First-principles data

Q: What does HSE06+D3(BJ) give for Pt on the Ni site (Pt_Ni) in hexagonal Ni2PTe2 in P63/mmc (1 out of 12)?
A: The ΔE_sub is 0.06 eV.

Task: estimate the r²SCAN+D3(BJ) result for Hf on the Nb site (Hf_Nb) in tetragonal Ti4NbAl11 in P4mm (1 out of 4).
Answer: ΔE_sub 0.25 eV

Q: What does r²SCAN+rVV10 give for S on the N site (S_N) (next to 1 Al and 3 Ga) in rhombohedral GaAlN2 in R3m (1 out of 16)?
A: The ΔE_sub is 3.10 eV.

Q: What does HSE06 give for W on the Ag site (W_Ag) in tetragonal AgGaTe2 in I-42d (1 out of 8) (remark: doubtful: it includes the strain energy of another functional's geometry)?
A: The ΔE_sub is 4.71 eV.

Task: estimate the GGA-PBEsol result for Cl on the Te site (Cl_Te) (next to 3 Na, 1 Sr and 2 Th) in monoclinic Na2SrThTe4 in P2/m (1 out of 16) (remark: doubtful).
Answer: ΔE_sub -0.55 eV

Task: estimate the HSE06 result for Se substituting for N (next to 1 Al, 4 Sc and 1 Y) in YSc2AlN4 in Cmmm (1 in 16) (remark: doubtful: it includes the strain energy of another functional's geometry).
Answer: ΔE_sub 2.98 eV

Task: estimate the HSE06 result for Mg substituting for Pt (next to 3 Pt and 3 Te) in Pt2Te3 in C2/m (1 in 12) (remark: doubtful: it includes the strain energy of another functional's geometry).
Answer: ΔE_sub 0.69 eV

Task: estimate the GGA-PBEsol result for Al on the Ge site (Al_Ge) in hexagonal Ca2PtGe3 in P6/mmm (1 out of 12).
Answer: ΔE_sub 0.41 eV

Q: What does GGA-PBEsol give for C substituting for N (site 1 of 5) in Hf3TiN4 in C2/m (1 in 24)?
A: The ΔE_sub is 1.58 eV.

Q: What does HSE06 give for Te on the P site (Te_P) (site 2 of 6) in monoclinic WMo3P6As2 in Cm (1 out of 18)?
A: The ΔE_sub is 2.49 eV.

Task: estimate the r²SCAN result for As substituting for P in MgZnSi2P4 in I-4 (1 in 16).
Answer: ΔE_sub 0.26 eV

Task: estimate the PET-OMat-S (machine-learned potential) result for substitutional Ni (Ni_Sb) in rhombohedral Sb (1 out of 32).
Answer: ΔE_sub 1.00 eV

Task: estimate the PET-OMat-S (machine-learned potential) result for I on the S site (I_S) in rhombohedral MgHgS2 in R-3m (1 out of 14).
Answer: ΔE_sub 0.60 eV

Q: What does HSE06 give for Pt on the Ni site (Pt_Ni) (next to 8 Al and 6 Ni) in tetragonal RuNi3Al4 in P4/mmm (1 out of 12)?
A: The ΔE_sub is -0.88 eV.

Task: estimate the GGA-PBEsol result for Ti on the Fe site (Ti_Fe) in monoclinic AgFeS2O8 in C2/m (1 out of 4) (remark: not the ground state).
Answer: ΔE_sub -5.48 eV

Q: What does GGA-PBEsol give for Zr on the Y site (Zr_Y) in monoclinic YInGeS4 in P21 (1 out of 4)?
A: The ΔE_sub is 1.84 eV.

Task: estimate the r²SCAN result for In on the Al site (In_Al) in tetragonal Ca2Pd4AlGe3 in P-4m2 (1 out of 4).
Answer: ΔE_sub 0.49 eV

Task: estimate the SevenNet-0 (machine-learned potential) result for Fe on the Al site (Fe_Al) in rhombohedral LaPtNiAl in R3m (1 out of 8).
Answer: ΔE_sub 1.79 eV

Q: What does r²SCAN+SOC give for Br on the Se site (Br_Se) (next to 1 Ga and 3 Zn) in monoclinic AgZn2GaSe4 in Pm (1 out of 16) (remark: doubtful: it includes the strain energy of another functional's geometry)?
A: The ΔE_sub is 0.97 eV.

Task: estimate the vdW-DF3-opt2 result for Sn on the Sc site (Sn_Sc) in cubic SrSc2O4 in Fd-3m (1 out of 8).
Answer: ΔE_sub 6.28 eV

Q: What does r²SCAN+SOC give for F on the B site (F_B) in hexagonal HfB2 (1 out of 16)?
A: The ΔE_sub is 3.25 eV.

Task: estimate the LDA result for Fe substituting for Ti (site 2 of 2) in Zr4Ti3N7 in P-1 (1 in 6) (remark: doubtful: it includes the strain energy of another functional's geometry).
Answer: ΔE_sub 4.09 eV

Task: estimate the GGA-PBEsol result for Ca on the Sc site (Ca_Sc) (site 1 of 2) in C-type Sc2O3 (1 out of 16).
Answer: ΔE_sub 4.08 eV

Task: estimate the HSE06 result for Cd substituting for Al in LaYAl2 in P4/mmm (1 in 16).
Answer: ΔE_sub 0.11 eV

Task: estimate the r²SCAN+SOC result for Si substituting for C in W2Cr2CN3 in P-6m2 (1 in 4) (remark: doubtful: it includes the strain energy of another functional's geometry).
Answer: ΔE_sub 1.46 eV

Task: estimate the GGA-PBEsol result for Cu on the Au site (Cu_Au) in hexagonal Au2ZnGa2 in P63/mmc (1 out of 12).
Answer: ΔE_sub 0.58 eV

Task: estimate the WC result for Li substituting for Hg (site 6 of 7) in Hg7Se3Te4 in Cm (1 in 21) (remark: doubtful: it includes the strain energy of another functional's geometry).
Answer: ΔE_sub -0.94 eV

Q: What does r²SCAN+D3(BJ) give for Sn on the As site (Sn_As) in monoclinic Al6N3P2As in Pm (1 out of 4)?
A: The ΔE_sub is 2.77 eV.

Q: What does rVV10 give for Zn on the Mn site (Zn_Mn) in AlB2-type MnB2 (1 out of 8) (remark: doubtful: it includes the strain energy of another functional's geometry)?
A: The ΔE_sub is 3.11 eV.

Q: What does HSE06 give for Ga substituting for Co in L12 TaCo3 in Pm-3m (1 in 24)?
A: The ΔE_sub is -0.66 eV.

Q: What does MACE-MPA-0 (machine-learned potential) give for V substituting for Ti (site 2 of 2) in Ti4GaC2Se in P-6m2 (1 in 16)?
A: The ΔE_sub is 0.51 eV.

Task: estimate the PET-OMAD-S (machine-learned potential) result for Se on the As site (Se_As) (site 1 of 2) in tetragonal In8N3As5 in I-4m2 (1 out of 10).
Answer: ΔE_sub -0.88 eV